Pt2Ge/CdSe(0001) interface | r2SCAN meta-GGA | specific interface energy γi: 0.910 J/m²
Ta/Si(111) interface | r2SCAN with HSE06 band edges | ΦBn: 0.420 eV | ΦBp: 0.699 eV [measured: Ta on Si: Schottky barrier for electrons = 0.59 eV (n-type, approximate typical value, thin silicide layer forms at interface)]
trigonal SrNiTeO6 in P312, no. 149 | r2SCAN+rVV10 | shear modulus of elasticity: 56 GPa | Young's modulus (Y): 144 GPa
tetragonal ZrMoAl6 in P4/mmm, no. 123 | GGA-PBEsol | mass per unit volume: 4.56 g/cm3 | E_hull (compound itself excluded from the hull): 28 meV per atom | density of states at the Fermi level: 0.40 per eV per atom
trigonal Zn2Mn3Cr4SbS8 in P31m, no. 157 | r2SCAN meta-GGA | largest site-resolved magnetic moment: 4.20 Bohr magnetons | μ0M: 0.00 T | abs(P(EF)): 0.00 % | FM stabilisation energy against the most favourable competing order: -16 meV per magnetic atom
cubic SrF2(110)/palmierite-type Ba3V2O8(01-12) junction | r2SCAN+rVV10 with HSE06 band edges | valence band lineup (SrF2 measured from Ba3V2O8): -2.38 eV | conduction band lineup (SrF2 measured from Ba3V2O8): 1.35 eV
rhombohedral Mg3AlTe3Br3 in R3, no. 146 | r2SCAN+rVV10 | mass per unit volume: 3.59 g/cm3 | cohesion energy: 3.19 eV atom⁻¹
Fm-3m CaO(100) on Pm-3m CsPbF3(100) | r2SCAN+rVV10 with HSE06 band edges | valence band lineup (CaO measured from CsPbF3): -1.05 eV | conduction band lineup (CaO measured from CsPbF3): 1.50 eV
orthorhombic MoO3(100) covered by tetragonal Ti5Te4(110) | r2SCAN+rVV10 with HSE06 band edges (remark: this method failed a lab check: a barrier's change between two metals on one substrate) | ΦBn: 0.268 eV | ΦBp: 2.94 eV
rhombohedral InF3(11-20) covered by tetragonal Ba2ZrO4(001) | r2SCAN+rVV10 | ideal work of separation (W_sep): 0.709 J/m² | shortest film–substrate distance: 2.03 Å | interface dipole potential: -2.20 eV
hexagonal ZnO(10-10) covered by cubic TbHg(100), coincidence cell 2 | r2SCAN+rVV10 with HSE06 band edges (remark: this method failed a lab check: a barrier's change between two metals on one substrate; 4f levels left out) | ΦBn: -0.257 eV | ΦBp: 2.78 eV
Ca-ended CaZrO3(010) covered by TiAl(101) | r2SCAN+rVV10 with HSE06 band edges | ΦBn: 0.920 eV
thortveitite-type In2Si2O7(110)/tetragonal GeO2(100) junction | r2SCAN+rVV10 with HSE06 band edges | valence band lineup (In2Si2O7 measured from GeO2): 1.31 eV | conduction band lineup (In2Si2O7 measured from GeO2): 2.34 eV
1L-MoSSe (S side down)/Nb2CS2 interface | r2SCAN+rVV10 with HSE06 band edges (remark: this method failed a lab check: a barrier's change between two contacts, against spectra) | ΦBn: 1.16 eV | ΦBp: 0.792 eV
zinc-blende AlSb(110) covered by cubic ScNiBi(110) | r2SCAN+rVV10 | ideal work of separation (W_sep): 1.90 J/m² | shortest film–substrate distance: 2.56 Å | interface dipole potential: -0.0950 eV
rock-salt MgO(100) covered by orthorhombic PtSi(100) | r2SCAN+rVV10 | shortest film–substrate distance: 1.77 Å | interface dipole potential: 2.95 eV
Fm-3m VN(100) on I4/mcm Hf2Si(001) | r2SCAN+rVV10 | ideal work of separation (W_sep): 4.02 J/m² | shortest film–substrate distance: 2.14 Å | Φ(VN) − Φ(Hf2Si): -0.644 eV
Fm-3m Au(100) on C2/c Y2GeO5(10-1) | r2SCAN+rVV10 | shortest film–substrate distance: 2.25 Å | interface dipole potential: 0.206 eV
monoclinic Lu2WO6(001) covered by bcc Na(110) | r2SCAN+rVV10 | shortest film–substrate distance: 2.25 Å | interface dipole potential: -0.873 eV
tetragonal CuGaSe2(110) covered by cubic CeO2(110) | r2SCAN+rVV10 | ideal work of separation (W_sep): 1.33 J/m² | shortest film–substrate distance: 1.85 Å | interface dipole potential: -1.69 eV
monoclinic BiVO4(010) covered by hexagonal AlN(11-20) | r2SCAN+rVV10 | ideal work of separation (W_sep): 2.41 J/m² | shortest film–substrate distance: 1.80 Å | interface dipole potential: -0.915 eV
monoclinic PbY2TiTa2O12 in P21, no. 4 | r2SCAN meta-GGA | B0: 153 GPa
ZnO/Mg0.375Cd0.25Zn0.375O on Cd0.25Zn0.75O(0001) | HSE06 + spin-orbit coupling (remark: this method failed a lab check: barrier for holes) | valence band lineup (ZnO measured from Mg0.375Cd0.25Zn0.375O): 0.254 eV
cubic Ho2RuPt in Fm-3m, no. 225 | r2SCAN meta-GGA (remark: the crystal is unstable) | exothermicity of the reaction with Mg(s): 0.59 eV per Mg atom